| crystal | space group | theory | E<sub>g</sub>^dir − E<sub>g</sub> (DD-r2SCANH) [eV] |
|---|---|---|---|
| LiYF4 | I41/a | DD-r2SCANH with spin-orbit coupling | 0.00 |